Computed values

KDyTe2 (space group R-3m) (U: 5, valence: 3) was studied in r2SCAN+U, with Dy³⁺ and U = 5 eV, where its highest filled 4f level in r2SCAN+U equals -4.9 eV and its lowest empty 4f level in r2SCAN+U equals 1.6 eV.

IPr2Zn2 (space group P-6m2) (U: 5, valence: 3) was studied in r2SCAN+U, with Pr³⁺ and U = 5 eV, where its highest filled 4f level in r2SCAN+U equals -5.0 eV and its lowest empty 4f level in r2SCAN+U equals 1.1 eV.

Within r2SCAN+U, with Sm³⁺ and U = 5 eV, BiCaO6SmSr (space group P-1) (U: 5, valence: 3) is found to have a highest filled 4f level in r2SCAN+U of -2.4 eV and a lowest empty 4f level in r2SCAN+U of 3.7 eV.

NdBO3 (neodymium orthoborate) (space group P-1) (U: 5, valence: 3) was studied in r2SCAN+U, with Nd³⁺ and U = 5 eV, where its highest filled 4f level in r2SCAN+U equals -2.5 eV and its lowest empty 4f level in r2SCAN+U equals 4.7 eV.